Os-Rh-Cu compound Os2Rh5Cu in #139 by PET-OMat-S (machine-learned potential) → elastic constant C44 150.0 GPa, highest zone-centre vibration of the computed cell 226.0 cm⁻¹, Poisson's ratio (Hill average) 0.282, longitudinal speed of sound in a polycrystal 5.453 km/s, transverse speed of sound in a polycrystal 3.006 km/s, elastic Debye temperature 414.8 K
Ga5Al2P5Sb2 in R3m by MACE-MPA-0 (machine-learned potential) → elastic constant C44 31.41 GPa, Poisson's ratio (Hill average) 0.292, Vickers hardness (empirical estimate) 5.043 GPa, longitudinal speed of sound in a polycrystal 5.260 km/s, transverse speed of sound in a polycrystal 2.853 km/s, elastic Debye temperature 332.5 K
indium gallium antimonide (In6GaSb7) in #146 by SevenNet-l3i5+D3(BJ) (machine-learned potential) → elastic constant C44 11.05 GPa, Poisson's ratio (Hill average) 0.364, Vickers hardness (empirical estimate) 1.863 GPa, longitudinal speed of sound in a polycrystal 3.207 km/s, transverse speed of sound in a polycrystal 1.484 km/s, elastic Debye temperature 153.5 K
Ca3SO6 in #148 by MACE-MPA-0 (machine-learned potential) → elastic constant C44 57.27 GPa, Poisson's ratio (Hill average) 0.291, longitudinal speed of sound in a polycrystal 7.714 km/s, transverse speed of sound in a polycrystal 4.185 km/s, elastic Debye temperature 613.3 K
vanadium zinc nitride (V3ZnN2) in #194 by PET-MAD-S 1.6 (machine-learned potential) → elastic constant C44 111.7 GPa, Poisson's ratio (Hill average) 0.258, longitudinal speed of sound in a polycrystal 6.947 km/s, transverse speed of sound in a polycrystal 3.970 km/s, elastic Debye temperature 598.1 K
palladium nickel silicide (PdNi6Si4) in #156 by MACE-MPA-0 (machine-learned potential) → elastic constant C44 28.58 GPa, Poisson's ratio (Hill average) 0.402, longitudinal speed of sound in a polycrystal 5.467 km/s, transverse speed of sound in a polycrystal 2.216 km/s, elastic Debye temperature 323.1 K
Nb-Cr-Mo compound Nb3Cr2Mo4 in #164 by DFT-r2SCAN → elastic constant C44 111.8 GPa, Poisson's ratio (Hill average) 0.328, longitudinal speed of sound in a polycrystal 6.186 km/s, transverse speed of sound in a polycrystal 3.129 km/s, elastic Debye temperature 419.7 K
Sc-Rh-Co-Mg compound Sc4RhCo2Mg in #166 by PET-OMat-S (machine-learned potential) → elastic constant C44 48.26 GPa, Poisson's ratio (Hill average) 0.311, longitudinal speed of sound in a polycrystal 5.364 km/s, transverse speed of sound in a polycrystal 2.811 km/s, elastic Debye temperature 362.6 K